Calculated properties

Q: What does DFT-HSE06 give for monoclinic BaSbAs₂ [C2/m] (at a pressure of 2 GPa)?
A: The electronic DOS in a window of about ±0.2 eV centered on the Fermi energy is 0.028 states/eV per atom.

Task: estimate the r2SCAN+D3(BJ) result for triclinic C₉H₆FNO₃Se [P1̄].
Answer: ΔHf -0.14 eV/atom